Formula  Theory  Remark  Result
H diffusion along the bcc-Mo Σ13 (510)[001] symmetrical tilt grain boundary  RPBE  the same calculation in r2SCAN missed its lab check  energy barrier for interstitial hydrogen migration parallel to [001] 0.32 eV; energy barrier for interstitial hydrogen migration parallel to [1-50] 1.13 eV
H diffusion along the Σ7 (0001) twist grain boundary in hcp Ru  RPBE  the same calculation in r2SCAN missed its lab check  energy barrier for interstitial hydrogen migration parallel to [3-1-20] 0.56 eV; energy barrier for interstitial hydrogen migration parallel to [-15-40] 0.56 eV